{"compound": "InGaZnO₄ (amorphous, low density, 5.53 g/cm³)", "system": "Zn atom (bonded to 4 O; 2.93 Å from the defect) at an O vacancy holding two H (charge 0; as two H on metals; the missing O was bonded to 1 In and 2 Ga; nearest metals Ga at 1.6 Å, In at 2.2 Å, Ga at 2.5 Å, Zn at 2.9 Å and Ga at 3.6 Å)", "method": "LAK on r2SCAN geometries", "remark": "such values missed their lab check; a learned potential made the glass; the sign means little, as η is near 1", "quadrupole coupling C_Q of ⁶⁷Zn [MHz]": 13.1}
{"compound": "low quartz (silicon dioxide)", "system": "complex formed by S substituting for O and Ge substituting for Si, charge state 0", "method": "DFT-r2SCAN", "Bader charge of O (mean over 2 atoms 2.3 Å from the defect's centre) [e]": -1.46, "Bader charge of O (one atom 2.4 Å from the defect's centre) [e]": -1.45, "Bader charge of Si (one atom 2.6 Å from the defect's centre) [e]": 3.15, "Bader charge of O (one atom 3.1 Å from the defect's centre) [e]": -1.63, "Bader charge of Si (one atom 3.2 Å from the defect's centre) [e]": 3.25, "Bader charge of O (one atom 3.2 Å from the defect's centre) [e]": -1.63}